Calculations on MgZnTeSe (space group R3m) with r²SCAN+rVV10 yield a bulk modulus of 51 GPa.